First-principles data

Calculations on a neutral Sn vacancy (6-fold site) in Co3Sn2S2 [R-3m] (28-atom cell, from the pure elements) with PBEsol yield a formation energy of 2.0 eV.

With SevenNet-l3i5 (machine-learned potential), we obtain for a neutral Si-on-Sn antisite (site 2 of 3) in trigonal ordered Sn0.375Ge0.25Si0.375 [#156] (32-atom cell, from the pure elements) a formation energy of -0.1 eV.

Calculations on Hg substituting for Zn (next to 12 Zn) in TaZn7 [Fm-3m] (1 in 28) with LDA (remark: doubtful: it includes the strain energy of another functional's geometry) yield an energy of substitution of 0.4 eV.

With B3LYP, we obtain for a Se substitutional on Br in hexagonal CaHSBr [#186] (1 in 18) (remark: doubtful: differences from other cells or methods may come from unequal k-meshes, smearings or other settings) a maximum site-projected spin moment of 0.508 μB.

With r2SCAN+rVV10, we obtain for rhombohedral Hf2Ta3Nb2C7 [#166] (remark: doubtful: it includes the strain energy of another functional's geometry) an enthalpy of formation of -0.9 eV atom⁻¹.

Calculations on Cd substituting for Al in Ba3AlO5 [I4/mcm] (1 in 8) with vdW-DF-cx (remark: doubtful: it includes the strain energy of another functional's geometry) yield an energy of substitution of 7.4 eV.

With r2SCAN+rVV10, we obtain for CoNi13Ge2 [P-6m2] a density of states N(E) averaged over approximately EF ± 0.4 eV of 1.024 states/eV per atom, a spin polarisation in the vicinity of the Fermi level of -62.19 % and a maximum site-projected spin moment of 2.120 μB.

With optB88-vdW, we obtain for the monoclinic Ti2NbPd8 (001) surface [#12] (12.0 Å film) a work function φ of 4.1 eV.